compound & symmetry & case & measured & method & remark & result \\
\hline
orthorhombic Ba$_{2}$TiS$_{4}$ & #62 & Nb substitutional on Ti (Nb$_\text{Ti}$) & - & DFT-HSE06 & further charges may be stable & (1+/0) CTL above the VBM 2.37 eV; (1+/0) CTL below the CBM 0.59 eV \\
cubic ordered GaSb$_{0.125}$As$_{0.875}$ & #216 & C substitutional on Sb (C$_\text{Sb}$) & - & r2SCAN with HSE06 band edges & - & (0/1-) CTL above the VBM 0.03 eV; (0/1-) CTL below the CBM 0.88 eV \\
rhombohedral ordered Ga$_{0.5}$Al$_{1.5}$O$_{3}$ & #148 & Al interstitial (Al$_\text{i}$) & - & r2SCAN with HSE06 band edges & further charges may be stable & (3+/1+) CTL above the VBM 5.35 eV; (3+/1+) CTL below the CBM 1.53 eV \\
triclinic Mg$_{2}$B$_{2}$O$_{5}$ & - & Si substitutional on B (Si$_\text{B}$), site 2i at 0.2 0.68 0.36 & - & r2SCAN with HSE06 band edges & - & (1+/1-) CTL above the VBM 4.48 eV; (1+/1-) CTL below the CBM 2.70 eV \\
monoclinic HfO$_{2}$ & #14 & S–H defect pair (S$_\text{O}$–H$_\text{i}$) & - & DFT-HSE06 & a level of S_O–H_i may be missing & (3+/1+) CTL above the VBM 1.83 eV; (3+/1+) CTL below the CBM 3.86 eV; (1+/1-) CTL above the VBM 4.05 eV; (1+/1-) CTL below the CBM 1.64 eV \\
Si & - & divacancy (V2) (V$_\text{Si}$–V$_\text{Si}$) & - & DFT-HSE06 & at or just beyond a band edge in HSE06 & (2+/1+) CTL above the VBM -0.07 eV; (2+/1+) CTL below the CBM 1.22 eV \\
cotunnite-type CaF$_{2}$ & - & H in an interstitial position (H$_\text{i}$) & - & DFT-HSE06 & - & (1+/1-) CTL above the VBM 6.49 eV; (1+/1-) CTL below the CBM 3.53 eV \\
alpha-BaZn2As2 & Pnma & As on Zn's site, site 4c at 0.05 0.25 0.62 & - & r2SCAN with HSE06 band edges & - & (1+/0) CTL above the VBM 0.27 eV; (1+/0) CTL below the CBM 0.51 eV; (0/1-) CTL above the VBM 0.38 eV; (0/1-) CTL below the CBM 0.40 eV \\
monoclinic Cu$_{2}$In$_{2}$Te$_{3}$S & #5 & Mg substitutional on Cu (Mg$_\text{Cu}$) & - & r2SCAN+rVV10 with HSE06 band edges & - & (1+/0) CTL above the VBM 0.98 eV; (1+/0) CTL below the CBM 0.01 eV \\
triclinic Ag$_{2}$Mo$_{2}$O$_{7}$ & - & Nb substitutional on Mo (Nb$_\text{Mo}$), site 2i at 0.24 0.73 0.04 & - & DD-RSH-CAM & - & (1+/0) CTL above the VBM 0.99 eV; (1+/0) CTL below the CBM 3.08 eV; (0/1-) CTL above the VBM 1.21 eV; (0/1-) CTL below the CBM 2.85 eV \\
4H-SiC & #186 & vanadium substitutional on Si adjacent to a C interstitial & - & DFT-HSE06 & at or just beyond a band edge in HSE06 & (1-/2-) CTL above the VBM 3.23 eV; (1-/2-) CTL below the CBM -0.09 eV \\
triclinic RbSbBrF$_{3}$ & #2 & F vacancy (V$_\text{F}$), site 2i at 0.22 0.26 0.7 & - & DFT-HSE06 & - & (1+/0) CTL above the VBM 2.68 eV; (1+/0) CTL below the CBM 2.10 eV; (0/1-) CTL above the VBM 3.01 eV; (0/1-) CTL below the CBM 1.76 eV \\
m-ZrO$_{2}$ & - & La–H defect pair (La$_\text{Zr}$–H$_\text{i}$) & - & DFT-HSE06 & - & (1+/0) CTL above the VBM 0.50 eV; (1+/0) CTL below the CBM 4.70 eV; (0/2-) CTL above the VBM 4.14 eV; (0/2-) CTL below the CBM 1.07 eV \\
CuInSiS4 & I-4 & Mg on In's site & - & r2SCAN with HSE06 band edges & further charges may be stable & (0/1-) CTL above the VBM 0.52 eV; (0/1-) CTL below the CBM 2.19 eV \\
orthorhombic ZnSiAsP & #24 & Si vacancy (V$_\text{Si}$) & - & r2SCAN with HSE06 band edges & further charges may be stable & (2-/3-) CTL above the VBM 1.50 eV; (2-/3-) CTL below the CBM 0.31 eV \\
GaP & - & Cd–Zn defect pair (Cd$_\text{Ga}$–Zn$_\text{Ga}$) & - & DFT-r2SCAN & - & (1-/2-) CTL above the VBM 0.38 eV \\
Gd2S3-type Y2O3 & Pnma & interstitial O & - & r2SCAN with HSE06 band edges & further charges may be stable & (0/2-) CTL above the VBM 1.71 eV; (0/2-) CTL below the CBM 2.57 eV \\
hexagonal Rb$_{2}$Zn$_{2}$AsP & #187 & Rb vacancy (V$_\text{Rb}$) & - & DFT-HSE06 & - & (0/1-) CTL above the VBM 0.05 eV; (0/1-) CTL below the CBM 1.13 eV \\
monoclinic Ba$_{3}$In$_{2}$P$_{4}$ & #15 & P vacancy (V$_\text{P}$), site 8f at 0.16 0.09 0.57 & - & DD-RSH-CAM & further charges may be stable & (3+/1+) CTL above the VBM 0.17 eV; (3+/1+) CTL below the CBM 1.75 eV; (1+/0) CTL above the VBM 1.14 eV; (1+/0) CTL below the CBM 0.79 eV; (0/1-) CTL above the VBM 1.19 eV; (0/1-) CTL below the CBM 0.74 eV \\
tetragonal LaAgOS & #129 & S vacancy (V$_\text{S}$) & - & r2SCAN with HSE06 band edges & further charges may be stable; The perfect crystal gains by a distortion that a defect or a carrier set off in another calculation, so it is probably unstable at 0 K, and these numbers are for the undistorted form & (2+/1+) CTL above the VBM 0.84 eV; (2+/1+) CTL below the CBM 1.53 eV; (1+/0) CTL above the VBM 0.84 eV; (1+/0) CTL below the CBM 1.53 eV \\
rhombohedral Sc$_{3}$InS$_{6}$ & #146 & N substitutional on S (N$_\text{S}$), site 9b at 0.0 0.69 0.6 & - & r2SCAN with HSE06 band edges & further charges may be stable & (3+/1+) CTL above the VBM 0.35 eV; (3+/1+) CTL below the CBM 2.05 eV; (1+/1-) CTL above the VBM 0.46 eV; (1+/1-) CTL below the CBM 1.94 eV \\
2H-WSe$_{2}$ & - & As substitutional on W (As$_\text{W}$) & - & DFT-HSE06 & further charges may be stable & (0/1-) CTL above the VBM 0.56 eV; (0/1-) CTL below the CBM 0.96 eV \\
tetragonal ordered Ba$_{0.5}$Ca$_{0.5}$Te$_{2}$ & #125 & H in an interstitial position (H$_\text{i}$) & - & r2SCAN+rVV10 with HSE06 band edges & further charges may be stable & (1+/1-) CTL above the VBM 0.13 eV; (1+/1-) CTL below the CBM 0.72 eV \\
Ge & - & substitutional Be dopant (Be$_\text{Ge}$) & Ge (Fd-3m): defect level above the valence band 24.81 meV (for Be, acceptor, optical ionisation energy), defect level above the valence band 0.06 eV (for Be, acceptor), defect level above the valence band 0.02481 eV (for Be, double acceptor, first level, optical ionisation), defect level above the valence band 58 meV (for Be, double acceptor, second level) & DD-RSH-CAM & further charges may be stable & (0/1-) CTL above the VBM 0.01 eV; (0/1-) CTL below the CBM 0.68 eV; (1-/2-) CTL above the VBM 0.05 eV; (1-/2-) CTL below the CBM 0.64 eV \\